Simulation summary

Q: What does HSE give for the As_{Si}–Sc_{Si} center in 4H-silicon carbide (4H polytype, charge +1, spin 1/2, on the hexagonal site of Si and the quasi-cubic site of Si, about Cs symmetry, nucleus: C with 4 Si at 1.87 to 1.90 Å, 2.79 Å from the atom with the most spin, mean of 2 alike)?
A: The ¹³C isotropic hyperfine parameter a_iso is 16.9 MHz, the ¹³C anisotropic hyperfine parameter b (A∥ = a + 2b) is 7.53 MHz, the Voronoi spin population of the atom is 0.068 electrons, the s contribution to the site's PAW-sphere spin magnetisation is 0.004 electrons and the p contribution to the site's PAW-sphere spin magnetisation is 0.040 electrons.

Task: estimate the HSE result for the N_{C}–v_{C} center in cubic diamond (carbon) (charge 0, spin 1/2, about Cs symmetry, nucleus: C with 4 C at 1.54 to 1.56 Å, 2.43 Å from the atom with the most spin, mean of 2 alike) (remark: may be spin-contaminated).
Answer: ¹³C isotropic hyperfine parameter a_iso 31.8 MHz, ¹³C anisotropic hyperfine parameter b (A∥ = a + 2b) 4.73 MHz, Voronoi spin population of the atom 0.036 electrons, s contribution to the site's PAW-sphere spin magnetisation 0.005 electrons and p contribution to the site's PAW-sphere spin magnetisation 0.023 electrons